Calculated properties

B8 magnesium telluride, Re_Mg, 1 out of 18 | SCAN+rVV10 (remark: doubtful: it includes the strain energy of another functional's geometry) | substitution energy E_sub 5.0 eV
TaMnGe in P-62m, (10-10) surface, 11.1 Å film | PBEsol+DMFT | maximum PM-phase persistent d-shell moment 2.758 μB | maximum instantaneous local moment of a d shell 3.119 μB
orthorhombic IrIn2O6 in Pnnm, (001) face, 17.4 Å thick film | optB88-vdW | computed E_g 0.0 eV
cubic Hf2MoPd in Fm-3m, (110) face, 4.6 Å thick film | DFT-r2SCAN | surface energy 2.0 J/m^2
monoclinic ordered Sc0.25In0.125Al0.625N in Pm, V_N⁰ (site 4 of 8), 32-atom supercell, elemental reference states | DFT-PBEsol | E_form 4.6 eV
triclinic Zn7Ga3 in P-1, V_Zn⁰ (site 3 of 4), 30-atom supercell, Ga-rich conditions | N12 (remark: doubtful: it includes the strain energy of another functional's geometry) | E_form 0.7 eV
CsHSe in R3m, neutral Se vacancy, 36-atom cell, from the pure elements | DFT-PBEsol | E_form 2.1 eV
RuIr2Co, film, in (100) orientation,, ~8 Å thick ({110} of the parent tetragonal lattice) | DFT-PBEsol (remark: doubtful) | net magnetic moment μ 0.1 Bohr magnetons per atom